Simulation summary

Calculations on Si3Ge2Sn [I-4m2] (+2.4% uniaxial strain along [001]) with r2SCAN meta-GGA yield a cell length a of 3.994 Å, a c-axis length of 17.56 Å, a crystallographic density D_x of 4.129 g/cm³, an average nearest-neighbor distance of 2.446 Å, a shortest Sn nearest-neighbour distance of 2.603 Å and a largest Sn–ligand distance in the first coordination shell of 2.603 Å.

With DFT (PBEsol), we obtain for SmNi2P2 [Fmmm] (+3% (001) biaxial strain) a cell length a of 5.633 Å, a unit cell dimension b of 5.639 Å, a c-axis length of 9.167 Å, a crystallographic density D_x of 7.521 g/cm³, an average nearest-neighbor distance of 2.435 Å and a shortest Ni nearest-neighbour distance of 2.285 Å.

Calculations on elpasolite K2LiAlH6 with r2SCAN meta-GGA yield a cell length a of 7.776 Å, a crystallographic density D_x of 1.670 g/cm³, an average nearest-neighbor distance of 2.004 Å and an average distance from K to its 12 nearest neighbors of 2.754 Å. When K2LiAlH6 (R-3m) is measured, the density is 1.571 g/cm³.

With r2SCAN meta-GGA, we obtain for half-Heusler ZrRuTe (+2.4% [111] uniaxial strain) a cell length a of 6.314 Å, a crystallographic density D_x of 8.445 g/cm³, an average nearest-neighbor distance of 2.719 Å, a shortest Ru nearest-neighbour distance of 2.716 Å, a largest Ru–ligand distance in the first coordination shell of 2.787 Å and an average transverse strain of -0.732 %.

Calculations on ZrNi6Al [P4/mmm] (+1.5% (110) biaxial strain) with r2SCAN meta-GGA yield a cell length a of 3.670 Å, a c-axis length of 7.179 Å, a crystallographic density D_x of 8.081 g/cm³, an average nearest-neighbor distance of 2.507 Å, a shortest Ni nearest-neighbour distance of 2.490 Å and a largest Ni–ligand distance in the first coordination shell of 2.646 Å.

Calculations on La2Se [Cmc21] with r2SCAN meta-GGA yield a cell length a of 4.164 Å, a unit cell dimension b of 7.215 Å, a c-axis length of 13.94 Å, a crystallographic density D_x of 5.660 g/cm³, an average nearest-neighbor distance of 3.017 Å and an average distance from Se to its 6 nearest neighbors of 3.019 Å.

With r2SCAN meta-GGA, we obtain for TiAg2Al [Fm-3m] a cell length a of 6.405 Å, a crystallographic density D_x of 7.345 g/cm³ and an average nearest-neighbor distance of 2.773 Å.

With r2SCAN meta-GGA, we obtain for RhPtNiAl3 [P3m1] (-1.5% (0001) biaxial strain) a cell length a of 4.140 Å, a c-axis length of 5.244 Å, a crystallographic density D_x of 9.337 g/cm³, an average nearest-neighbor distance of 2.532 Å, a shortest Rh nearest-neighbour distance of 2.529 Å and a largest Rh–ligand distance in the first coordination shell of 2.972 Å.